crystal	symmetry	system	theory	remark	result
VNi2Ga	P4/mmm, #123	-	GGA-PBEsol	without LO-TO splitting	highest-frequency Γ mode without LO–TO splitting 284 cm⁻¹
Sr2HfTe4	Pbam	(100) surface, 8.2 Å film	LAK	-	computed Eg (direct) 1.242 eV
ZrVMn4	F-43m	neutral Mn vacancy, 24-atom cell	r2SCAN+rVV10	doubtful	density of states within about 0.4 eV of the Fermi energy 0.891 states/eV per atom; electron spin polarization in an energy window around EF 0.13 %; total spin magnetic moment of the cell 22.35 μ_B; largest on-site spin moment 2.997 μ_B
CaPtP	P-6m2	-	r²SCAN	-	lattice constant a 4.035 Å; cell length c 4.244 Å; volumetric mass density 7.386 g/cm³; mean NN distance 2.603 Å; shortest interatomic contact 2.329 Å
Mn2IrN	P-6m2, #187	(11-20) facet, 9.2 Å slab	HSE	-	total magnetic moment per atom 1.8 μ_B/atom
Y2Mn3FeGe4	C222	-	SevenNet-0 (machine-learned potential)	-	ΔHf -0.5 eV/atom
ordered WSe0.5Te1.5	P2/m, #10	two-dimensional (2D) nanosheet, 1L	r²SCAN	doubtful	ionisation energy 5.1 eV
VNiP	P-62m, #189	-	r²SCAN	-	density of states within about 0.4 eV of the Fermi energy 0.855 states/eV per atom
Ru4CoAl5	P4/mmm, #123	(110) facet, 4.2 Å slab	r²SCAN	-	density of states within about 0.2 eV of the Fermi energy 0.704 states/eV per atom; electron spin polarization in an energy window around EF -19.12 %; largest on-site spin moment 1.805 μ_B
barium chromate(VI) (BaCrO4)	I4_1/amd, #141	(110) facet, 11.1 Å slab	AM05	-	E_surf 0.4 J/m2
ordered W0.5Mo0.5Al5	P312, #149	Sn substitutional on Al (site 1 of 5), 1 out of 30	HSE	-	density of states within about 0.4 eV of the Fermi energy 0.157 states/eV per atom
Ta2NbSbO10	Cm, #8	N substitutional on O (site 2 of 8), 10% N-doped	r²SCAN	doubtful: two programs disagree under PBEsol	largest on-site spin moment 0.580 μ_B